DFT results

rev-vdW-DF2 run on amorphous SiO2 with 4.1 OH per nm², band of the antisymmetric C-H stretch of CH3 bonded to C (2 modes per cell) at the reacting site after the step (O)2Hf(NEtMe)2* + H2O → (O)2Hf(NEtMe)(OH)* + HNEtMe (earlier: Hf(NEtMe)4 binds at O-H and loses NEtMe as HNEtMe, then the grafted group loses NEtMe as HNEtMe to another O-H), 1.5 nm² cell (remark: such values missed their lab check in r2SCAN+rVV10; one small patch, and a learned potential made the glass; the product may have lower forms) finished: intensity-weighted harmonic frequency ΣI_iω_i/ΣI_i = 3014 cm^-1